{"compound": "rhombohedral BaTiO3", "space_group": "R3m", "method": "Boltzmann equation in r2SCAN", "off-diagonal fraction κ_OD/κ_L at room temperature (BTE, r2SCAN) [%]": 5.33, "ratio of the largest to the smallest principal lattice thermal conductivity at room temperature calculated with r2SCAN": 1.08, "lowest directional κ_L at room temperature (r2SCAN) [W/(m K)]": 6.95, "average frequency-normalised phonon broadening at room temperature at the r2SCAN level [%]": 2.5, "r2SCAN BTE lattice thermal conductivity at room temperature, averaged over x, y and z [W/(m K)]": 7.34, "experiment": "BaTiO3 (P4mm): thermal conductivity 6 W/(m K) (300 K)"}